Calculations on Al2 Hg1 S4 (space group Pc, #7) with r2SCAN+rVV10 yield an incompressibility of 43 GPa.
Calculations on Bi2 Mg1 S4 (space group Fd-3m, #227) with r2SCAN+rVV10 yield an average volume per atom of 25.9 A^3/atom.